Calculations on Cd substituting for Al in α-rubidium tetrafluoroaluminate in #127 (substituted fraction x = 1/4) with LDA (remark: doubtful: it includes the strain energy of another functional's geometry) yield a substitution energy of 9.35 eV. With PBEsol, we obtain for Sr substituting for Ba in trigonal barium disilicide in #164 (substituted fraction x = 1/9) a substitution energy of 0.14 eV. Calculations on Se substituting for S (next to 1 Cd and 3 Mg) in ordered Mg0.5Cd0.5S in #156 (substituted fraction x = 1/18) with PET-OMat-S (machine-learned potential) yield a substitution energy of 0.26 eV. With PET-MAD-S 1.6 (machine-learned potential), we obtain for Sn substituting for Ti in rock-salt TiN in Fm-3m (1 in 16) a substitution energy of 6.06 eV. With MACE-MPA-0 (machine-learned potential), we obtain for Zr substituting for Ta in ordered KTa0.5Nb0.5O3 in #123 (substituted fraction x = 1/4) a substitution energy of 0.48 eV. Calculations on I substituting for Te (next to 3 Hg and 1 Mg) in ordered Mg0.5Hg0.5Se0.5Te0.5 in #160 (substituted fraction x = 1/8) with PBE+D3 (remark: doubtful: it includes the strain energy of another functional's geometry) yield a substitution energy of -0.06 eV. With PBEsol, we obtain for Cl substituting for S in ordered CdS0.5Se0.5 in #115 (biaxial ε∥ = +3% on (001), doping level 1/8) (remark: doubtful) a substitution energy of 0.22 eV. With PBEsol, we obtain for Mn substituting for Co in CoNiSi4 in P4/mmm (1 in 4) a substitution energy of 1.11 eV. Calculations on Ge substituting for P (next to 3 Ga and 1 In) in InGa5P3As3 in #6 (substituted fraction x = 1/6) with LDA (remark: doubtful: it includes the strain energy of another functional's geometry) yield a substitution energy of 1.29 eV. Calculations on Si substituting for Ga (site 1 of 3) in Ga7Te10 in #155 (substituted fraction x = 1/14) with SevenNet-l3i5 (machine-learned potential) yield a substitution energy of 0.79 eV. With MACE-MPA-0 (machine-learned potential), we obtain for Sb substituting for Al in YRu3Al2 in #191 (substituted fraction x = 1/12) a substitution energy of 0.69 eV. Calculations on W substituting for Mo (site 2 of 2) in NbMo3Se8 in Imm2 (1 in 6) with SevenNet-l3i5 (machine-learned potential) (remark: doubtful: it includes the strain energy of another functional's geometry) yield a substitution energy of 0.40 eV.